Simulation summary

Within r²SCAN, Zn2SiTe4 in I-4 is found to have an enthalpy of formation of -0.35 eV per atom.
P4 Pd1 Sr3 in Immm, #71 was studied in r²SCAN, where its calculated density equals 4.16 g/cc, its energy relative to the most stable decomposition products equals 37 meV per atom and its electronic DOS g(E$_{F}$) equals 0.19 per eV per atom.
N2 O3 Ti3 in Cmcm, #63 (gap: own, wavelength: 365, period: 100, width: 30, height: 150) was studied in Meep, on r2SCAN+U, where its wire-grid extinction ratio (ER) at λ = 365 nm equals 18.1 dB and its wire-grid polarizer transmittance at 365 nm equals 72 %.
Within r²SCAN, C3 O1 S4 Sc8 in R-3m, #166 is found to have a transparency bandwidth above the lowest plasmon energy of 0.26 eV, a hyperbolic window width ΔE of 0.00 eV, a C*$_{ab}$ of 5, a CIELAB lightness of 64, a colour coordinate a* of -5 and a b* color value (+ yellow, − blue) of 0.0.
Within r²SCAN, AgZn3InS5 in P1 is found to have a G-modulus of 26 GPa and a Young modulus of 69 GPa.
Hf1 O4 V1 in P2/c, #13 was studied in HSE06, where its calculated bandgap energy equals 2.78 eV.
Within Boltzmann equation in r2SCAN, Ag1 Cd1 Cu1 Si1 Te4 in I-4, #82 is found to have an off-diagonal fraction κ$_{OD}$/κ$_{L}$ at room temperature (BTE, r2SCAN) of 3.76 %, a κ$_{L}$,max/κ$_{L}$,min at room temperature (r2SCAN, BTE) of 1.16, a lattice contribution to the thermal conductivity along the least conducting axis at room temperature, calculated by solving the BTE with the r²SCAN functional of 1.90 W m⁻¹ K⁻¹, a r2SCAN BTE mode-averaged phonon linewidth normalized by frequency at room temperature of 2.90 % and a κ$_{l}$,avg (300 K, phonon BTE, r2SCAN) of 2.11 W m⁻¹ K⁻¹.
B1 Se1 Ta1 in R-3m, #166 (start: r²SCAN) was studied in G0W0's levels and their symmetry (from r2SCAN, with HSE06's spin-orbit coupling), where its classification margin from one-shot GW equals 0.18 eV and its signed inversion gap at the G0W0 level (negative when bands are inverted) equals 0.18 eV.
Within full matrix elements in PBEsol, on HSE06's bands, Ga2 Mg2 Se3 Te2 in P-3m1, #164 (carriers: holes) is found to have a hole mobility μ$_{h}$ (full matrix elements) of 52 cm²/Vs.
Ba4 Nb2 O9 in P321, #150 was studied in HSE06, where its calculated smallest valence-to-conduction band separation at the same k-point equals 5.25 eV.
O8 Ti3 Zn2 in P6$_{3}$mc, #186 was studied in r2SCAN+U, where its r2SCAN+U BTE 4ph share of heat-carrying phonon scattering at room temperature equals 14.3 % and its gain in phonon thermal conductivity at room temperature with a single isotope per element (r2SCAN with a Hubbard U) equals 0.88 %.
Within r²SCAN, O4 Si1 V1 in I4$_{1}$/amd, #141 is found to have a calculated bandgap energy of 0.67 eV.